According to DFT-HSE06, Na2Cd2OsO6 (C2/m, #12) has a largest magnitude of the magnetisation integrated over one Os-centred atomic sphere of 0.93 μB.

According to DFT-HSE06, Co6OF11 (Amm2, #38) has a largest magnitude of the magnetisation integrated over one Co-centred atomic sphere of 2.86 μB and a largest magnitude of the magnetisation integrated over one O-centred atomic sphere of 0.38 μB.

According to DFT-HSE06, MgMnUO6 (P4_2nm, #102) has a largest magnitude of the magnetisation integrated over one Mn-centred atomic sphere of 2.65 μB.

At the DFT-HSE06 level, Rb4HgF7 (C2/m, #12) shows a largest magnitude of the magnetisation integrated over one Hg-centred atomic sphere of 0.34 μB and a largest magnitude of the magnetisation integrated over one F-centred atomic sphere of 0.17 μB.

According to DFT-HSE06, MnIn(BO3)2 (P-1, #2) has a largest magnitude of the magnetisation integrated over one Mn-centred atomic sphere of 3.40 μB.

At the DFT-HSE06 level, SrCa7Mn7TiO22 (Cm, #8) shows a largest magnitude of the magnetisation integrated over one Mn-centred atomic sphere of 3.20 μB.

At the DFT-HSE06 level, Na2SrWF8 (Pmmm, #47) shows a largest magnitude of the magnetisation integrated over one W-centred atomic sphere of 1.03 μB.

At the DFT-HSE06 level, Bi3IrO7 (Cmcm, #63) shows a largest magnitude of the magnetisation integrated over one Ir-centred atomic sphere of 0.44 μB.